DFT results

orthorhombic bismuth metasilicate (Cmc2$_1$, no. 36)
functional: r²SCAN
a-axis hole effective mass: 0.74 m_e
effective mass of holes in the b direction: 2.8 m_e
effective hole mass along the crystallographic c axis: 5.3 m_e

Pb3Te2Cl2 (C2/m)
functional: r²SCAN+rVV10
effective mass of holes in the b direction: 0.18 m_e
hole effective mass at 2° from the a axis: 0.54 m_e
hole effective mass at 2 degrees from the direction perpendicular to the ab plane: 5.2 m_e

UBa2Cs3Te6 (#12)
functional: r²SCAN+rVV10
hole effective mass at 4° from the a axis: 1.4 m_e
effective mass of holes in the b direction: 2.5 m_e
hole effective mass at 4 degrees from the direction perpendicular to the ab plane: 5.3 m_e

CrW$_2$TeO$_{12}$ (P1, no. 1)
functional: r²SCAN
effective hole mass 6° away from the [110] direction: 2.5 m_e
effective hole mass 2° away from the [1$\bar{1}$0] direction: 3.1 m_e
hole effective mass at 6 degrees from the direction perpendicular to the ab plane: 10 m_e

Y2CuO4 (I4/mmm)
functional: r²SCAN
m$_h$ (∥ ab): 0.32 m_e

K$_2$SnAs$_2$O$_6$ (P$\bar{3}$m1, no. 164)
functional: r²SCAN
m$_h$ (∥ ab): 3.2 m_e
effective hole mass along the crystallographic c axis: 10 m_e

In$_3$Te$_3$I (Pnma, no. 62)
functional: r²SCAN+rVV10
effective mass of holes in the b direction: 1.9 m_e
a-axis hole effective mass: 2.2 m_e
effective hole mass along the crystallographic c axis: 4.5 m_e

Ca3Be6(B3O10)(BO3)2F (P63/m)
functional: r²SCAN
m$_h$ (∥ ab): 24 m_e
effective hole mass along the crystallographic c axis: 1.2 m_e

SrLa$_7$Cu$_3$ZnO$_{16}$ (P1, no. 1)
functional: r²SCAN
hole effective mass at 11° from the a axis: 3.1 m_e
effective hole mass 13° away from the [01$\bar{1}$] direction: 3.5 m_e
effective hole mass 15° away from the [011] direction: 14 m_e

Rb2Cu2CdCl6 (C2/m)
functional: r²SCAN+rVV10
effective mass of holes in the b direction: 1.2 m_e
effective hole mass 8° away from the [10$\bar{1}$] direction: 4.6 m_e
effective hole mass 26° away from the [101] direction: 18 m_e

Ac$_2$TiN$_3$H (Immm, no. 71)
functional: r²SCAN
effective hole mass along the crystallographic c axis: 0.46 m_e
effective mass of holes in the b direction: 0.55 m_e
a-axis hole effective mass: 1.3 m_e

Na$_2$Mn(CO$_3$)$_2$ (R$\bar{3}$, no. 148)
functional: r²SCAN+U
m$_h$ (∥ ab): 3.4 m_e
effective hole mass along the crystallographic c axis: 10 m_e

KDyMgCl$_6$ (P$\bar{3}$1c, no. 163)
functional: r²SCAN+rVV10
m$_h$ (∥ ab): 13 m_e
effective hole mass along the crystallographic c axis: 3.8 m_e

Li$_4$FeSiO$_6$ (C2, no. 5)
functional: r²SCAN+U
hole effective mass at 3° from the a axis: 2.8 m_e
effective mass of holes in the b direction: 7.2 m_e
hole effective mass at 3 degrees from the direction perpendicular to the ab plane: 29 m_e

BaMoF$_5$ (P2$_1$2$_1$2$_1$, no. 19)
functional: r²SCAN+U
a-axis hole effective mass: 3.4 m_e

CsCuSeBr6 (C2)
functional: r²SCAN+rVV10
effective mass of holes in the b direction: 8.4 m_e
effective hole mass 19° away from the [10$\bar{1}$] direction: 18 m_e

Cm2Br3 (C2/m)
functional: r²SCAN+rVV10
effective mass of holes in the b direction: 2.7 m_e
hole effective mass at 12° from the a axis: 7.7 m_e
hole effective mass at 12 degrees from the direction perpendicular to the ab plane: 16 m_e

Cs$_6$HgCl$_8$ (R$\bar{3}$, no. 148)
functional: r²SCAN+rVV10
effective hole mass along the crystallographic c axis: 50 m_e

TlIrF$_6$ (R$\bar{3}$, no. 148)
functional: r²SCAN
m$_h$ (∥ ab): 9.6 m_e
effective hole mass along the crystallographic c axis: 7.6 m_e

TlAgF$_2$ (Amm2, no. 38)
functional: r²SCAN
a-axis hole effective mass: 0.51 m_e
effective hole mass along the crystallographic c axis: 9.7 m_e
effective mass of holes in the b direction: 11 m_e

MnCl$_2$·2H$_2$O (C2/m, no. 12)
functional: r²SCAN+U+rVV10
m* of holes at 17° from the c-axis: 1.2 m_e
hole effective mass at 17° from the a* axis: 2.8 m_e

C$_{13}$H$_8$Br$_2$ClNO (P$\bar{1}$, no. 2)
functional: r²SCAN+rVV10
effective hole mass 20° away from the [1$\bar{1}$0] direction: 4.1 m_e
effective hole mass 9° away from the [110] direction: 8.7 m_e
hole effective mass at 16 degrees from the direction perpendicular to the ab plane: 18 m_e

C$_{18}$H$_{22}$CuN$_4$O$_8$S$_2$ (P$\bar{1}$, no. 2)
functional: r²SCAN+rVV10
m$_h$* along [1$\bar{1}$0]: 2.8 m_e

NbS$_2$I$_2$ (C2/m, no. 12)
functional: r²SCAN+rVV10
effective mass of holes in the b direction: 1.5 m_e
effective hole mass 9° away from the [101] direction: 1.9 m_e
effective hole mass 7° away from the [10$\bar{1}$] direction: 7.8 m_e